Computed values

Calculations on MgSiO3 in P21/c, No. 14 ((100) biaxial strain, ε = +1%) with r2SCAN+D3(BJ) yield a me* of 0.44 m_0.

With PET-OMat-S (machine-learned potential), we obtain for RhPdSc2 in P4/mmm, No. 123 a cell volume per atom of 17.6 Å^3/atom.

With HSE06, we obtain for LiMoPO in Pmma a density of states N(E) averaged over approximately EF ± 0.2 eV of 0.283 states/eV per atom.

With r2SCAN, we obtain for CdMg4S2Se3 in I-4m2 a Hill-averaged shear modulus GH of 18.30 GPa, a Hill-averaged Young's modulus of 49.38 GPa, an elastic constant C11 of 85.70 GPa, an elastic constant C12 of 31.73 GPa and an elastic constant C13 of 47.89 GPa.

Calculations on TlCuCdS2 in P2/c with PET-MAD-S 1.6 (machine-learned potential) yield a formation energy per atom of -0.50 eV per atom.

Calculations on Al3Fe5 in Im-3m, No. 229 ((001) biaxial strain, ε = +2%) with HSE06 yield a density of states N(E) averaged over approximately EF ± 0.2 eV of 0.305 states/eV per atom, a spin polarization P close to the Fermi level of -25.70 % and a maximum local spin moment of 3.034 Bohr magnetons.

Calculations on Cr2ScGe2 in I4/mmm, No. 139 with rMS-RPBEl yield a magnetization M of 0.00 μB per atom.

Calculations on LiCoLa2C in P4/mmm, No. 123 with MACE-MPA-0 (machine-learned potential) yield a cell volume per atom of 20.7 Å^3/atom.

Calculations on Ir3Ni3Cu in Cm with r2SCAN yield a density of states N(E) averaged over approximately EF ± 0.2 eV of 1.304 states/eV per atom.

With r2SCAN, we obtain for FeBaGeO6 in P312, No. 149 a cell volume per atom of 13.7 Å^3/atom.

With SevenNet-0 (machine-learned potential), we obtain for NiAg7 in C2/m, No. 12 a lowest q = 0 optical phonon frequency ν_opt (minus sign if imaginary) of 44.97 cm⁻¹.

Calculations on HfAl2BaO6 in R32, No. 155 with PBEsol yield a me* of 0.54 m_0.

Calculations on Sn2TiZr2Se10 in P3m1, No. 156 with rev-vdW-DF2 yield a cell volume per atom of 24.9 Å^3/atom.

With MACE-MPA-0 (machine-learned potential), we obtain for Al7Sb5As2 in R3m a cell volume per atom of 27.9 Å^3/atom.

With AM05, we obtain for Cd3Hg3SSe5 in P3m1, No. 156 (remark: doubtful: it includes the strain energy of another functional's geometry) a formation energy per atom of -0.38 eV per atom.

With HSE06, we obtain for Na3BrI2 in Cc, No. 9 (remark: doubtful: it includes the strain energy of another functional's geometry) a ΔE vs. Imm2 order of -0.600 meV per atom.

Calculations on Pt3Sr2Sb4 in P-4m2, No. 115 with PET-OMat-S (machine-learned potential) (remark: without LO-TO splitting) yield a highest optical phonon frequency at Γ of 178 cm⁻¹.

With PBEsol, we obtain for SnAuAgO2 in C2/c, No. 15 (keeping the AgAuPbO2 lattice) a Debye temperature ΘD from the average sound velocity of 175.3 K.

With rVV10, we obtain for VSn3S7Se in P3m1 a magnetization M of 0.08 μB per atom.

Calculations on SnPbAl2Rb2 in P4mm, No. 99 (+2.25% [110]/[001] shear strain) with vdW-DF-C09 yield a calculated VBM–CBM gap of 0.00 eV.

With MACE-MPA-0 (machine-learned potential), we obtain for Ga4Au3NiCa2 in P-4m2, No. 115 a cell volume per atom of 20.1 Å^3/atom.

Calculations on ordered ZnSn0.5Si0.5As2 in I-4, No. 82 with WC yield a calculated VBM–CBM gap of 0.46 eV.

With TASK, we obtain for chalcopyrite CdGeAs2 (under biaxial strain of -3.6% in the (100) plane, other dimensions fixed) a calculated minimum direct energy gap of 0.946 eV. When unstrained CdGeAs2 (I-42d) is measured, the band gap is 0.53 eV.

With r2SCAN, we obtain for B2 RuTi in Pm-3m, No. 221 (-1% strain applied along the [111] axis) a density of states N(E) averaged over approximately EF ± 0.2 eV of 0.232 states/eV per atom, a Fermi velocity averaged over the Fermi surface of 6.990 10⁵ m/s, a total energy per atom referenced to zero strain of 1.168 meV per atom and a longitudinal stress in uniaxial tension (+) or compression (−) of -2.402 GPa.

With HSE06, we obtain for Al6PtRh5 in Cmmm, No. 65 a calculated VBM–CBM gap of 0.00 eV.

Calculations on Mn2YB2 in I4/mmm, No. 139 with LDA yield a calculated VBM–CBM gap of 0.00 eV.

Calculations on InRbS2 in R-3m, No. 166 with PBEsol yield a mh* (harmonic average over directions) of 0.657 m_0.

Calculations on TiBiO3 in P63/mmc, No. 194 with PBEsol yield a cell volume per atom of 13.6 Å^3/atom.

With r2SCAN+rVV10, we obtain for CO2 in Cmce, No. 64 (at 0.5 gigapascals) a lowest q = 0 optical phonon frequency ν_opt (minus sign if imaginary) of 71.45 cm⁻¹.

Calculations on Cu3La3Sb4 in I-43d, No. 220 (at 6 gigapascals) with PBEsol yield a median optical transition energy of 2.155 eV.

With PBEsol, we obtain for CdCaPH in P63mc, No. 186 ((0001) biaxial strain, ε = -2%) a mh* (harmonic average over directions) of 0.481 m_0, a total energy per atom referenced to zero strain of 6.097 meV per atom and a mean in-plane normal stress in the tension-positive convention of -2.635 GPa.

Calculations on Sc6CoNi in Pmmm (-1.2% uniaxial strain along [010]) with PET-OMat-S (machine-learned potential) yield a cell volume per atom of 20.3 Å^3/atom.